With hybrid DFT (HSE06), we obtain for trigonal Ag2FeScO4 (P-3m1, trigonal) a calculated band gap of 2.78 eV.

With hybrid DFT (HSE06), we obtain for tetragonal CaHg4F10 (I4/m, tetragonal) a calculated band gap of 3.52 eV.

Calculations on orthorhombic NiS2 (Pnnm, orthorhombic) with hybrid DFT (HSE06) yield a calculated band gap of 1.83 eV. When NiS2 (vaesite, Pa-3) is measured, the band gap is 0.3 eV (300 K, approximate value).

With r²SCAN+rVV10, we obtain for orthorhombic Te6O11Br2 (Cmcm, orthorhombic) a calculated band gap of 3.08 eV.

Calculations on monoclinic TlAuCl4 (C2/c, monoclinic) with GW (G₀W₀@r²SCAN) yield a calculated band gap of 3.47 eV.

With hybrid DFT (HSE06), we obtain for K2CdPuS4 (P2/m) a calculated band gap of 1.38 eV.

Calculations on monoclinic CuAmCl6 (C2/m, monoclinic) with hybrid DFT (HSE06) yield a calculated band gap of 1.21 eV.

With hybrid DFT (HSE06), we obtain for cubic Tl4CdU3O12 (Im-3m, cubic) a calculated band gap of 2.99 eV.

With hybrid DFT (HSE06), we obtain for monoclinic NaBiO2 (C2/c, monoclinic) a calculated band gap of 2.00 eV.

Calculations on monoclinic FeCo2Ni3 (P2_1/m, monoclinic) with hybrid DFT (HSE06) yield a calculated band gap of 0.00 eV.

Calculations on orthorhombic SnGeP2 (Ima2, orthorhombic) with hybrid DFT (HSE06) yield a calculated band gap of 0.00 eV.

Calculations on rhombohedral Ca3N2 (R-3c, rhombohedral) with hybrid DFT (HSE06) yield a calculated band gap of 1.72 eV. As measured, Ca3N2 (α, anti-bixbyite, Ia-3) has a band gap of 1.55 eV.